First-principles data

We ran LAK on the (311) face of Si (16.4 Å film, hydrogen-capped) (remark: doubtful: it includes the strain energy of another functional's geometry) and found that its E_surf with the bulk solid and H₂ molecules as reference states is 0.266 J m-2.